Calculated properties

Crystal & Case & Method & Remark & Result \\
\hline
amorphous In-Ga oxide (In:Ga = 1:1) & In atom (bonded to 5 O; 3.71 Å from the defect) at an O vacancy (charge +2; the missing O was bonded to 3 Ga; nearest metals Ga at 2.0 Å, Ga at 2.2 Å, Ga at 2.3 Å, Ga at 3.2 Å and In at 3.5 Å) & r2SCAN & such values missed their lab check, which had only other elements; a learned potential made the glass & quadrupole coupling C_Q of ¹¹⁵In 192 MHz; field-gradient asymmetry η 0.61 \\
amorphous phase of In-Ga-Zn-O with 10:1:1 cation stoichiometry & In atom (bonded to 5 O; 2.86 Å from the defect) at interstitial H (charge -1; as a hydroxyl; nearest metals Ga at 2.5 Å, In at 2.7 Å, In at 2.9 Å, In at 2.9 Å and In at 2.9 Å) & r2SCAN & such values missed their lab check, which had only other elements; a learned potential made the glass; metals trap two of the electrons, and in HSE06 such forms are almost never as stable as charge +1 & quadrupole coupling C_Q of ¹¹⁵In 186 MHz; field-gradient asymmetry η 0.73 \\
amorphous In-Ga oxide (In:Ga = 1:2) & In atom (bonded to 6 O; 3.90 Å from the defect) at an O vacancy (charge +2; the missing O was bonded to 2 Ga; nearest metals Ga at 1.9 Å, Ga at 2.7 Å, Ga at 2.8 Å, In at 2.8 Å and Ga at 3.1 Å) & LAK on r²SCAN geometries & such values missed their lab check, which had only other elements; a learned potential made the glass & quadrupole coupling C_Q of ¹¹⁵In 155 MHz \\
amorphous phase of In-Ga-Zn-O with 3:1:1 cation stoichiometry & In atom (bonded to 5 O; 3.95 Å from the defect) at an O vacancy (charge +2; the missing O was bonded to 4 In; nearest metals In at 2.2 Å, In at 2.4 Å, In at 2.5 Å, In at 2.8 Å and Zn at 3.3 Å) & LAK on r²SCAN geometries & such values missed their lab check, which had only other elements; a learned potential made the glass; includes a lasting rearrangement of the glass & quadrupole coupling C_Q of ¹¹⁵In -330 MHz \\
amorphous In-Ga-Zn oxide (In:Ga:Zn = 1:4:1) & In atom (bonded to 5 O at 2.07 to 2.14 Å), defect-free, quenched sample 6 & LAK on r²SCAN geometries & such values missed their lab check, which had only other elements; a learned potential made the glass & quadrupole coupling C_Q of ¹¹⁵In 243 MHz \\
amorphous In-Ga-O with In:Ga = 3:1 & In atom (bonded to 6 O; 3.61 Å from the defect) at interstitial H (charge -1; as H on metal; nearest metals In at 1.8 Å, In at 1.9 Å, Ga at 2.8 Å, In at 3.1 Å and In at 3.4 Å) & LAK on r²SCAN geometries & such values missed their lab check, which had only other elements; a learned potential made the glass; usually not the lowest form at this charge & quadrupole coupling C_Q of ¹¹⁵In -378 MHz \\
In2O3 in the amorphous phase & In atom (bonded to 6 O; 2.53 Å from the defect) at an O vacancy (charge +2; the missing O was bonded to 4 In; nearest metals In at 2.4 Å, In at 2.4 Å, In at 2.4 Å, In at 2.5 Å and In at 3.1 Å) & LAK on r²SCAN geometries & such values missed their lab check, which had only other elements; a learned potential made the glass & quadrupole coupling C_Q of ¹¹⁵In 183 MHz \\
amorphous phase of In-Ga-Zn-O with 3:2:1 cation stoichiometry & In atom (bonded to 6 O; 3.71 Å from the defect) at interstitial H (charge -1; as H on metal; nearest metals In at 1.8 Å, In at 1.9 Å, Ga at 2.9 Å, Ga at 3.0 Å and Ga at 3.1 Å) & r2SCAN & such values missed their lab check, which had only other elements; a learned potential made the glass; usually not the lowest form at this charge; includes a lasting rearrangement of the glass & quadrupole coupling C_Q of ¹¹⁵In -230 MHz; field-gradient asymmetry η 0.29 \\